Calculated properties

Calculations on Sr at the Na position in double perovskite Cs2NaYbCl6 (substituted fraction x = 1/4) with rev-vdW-DF2 yield a substitution energy of 1.00 eV.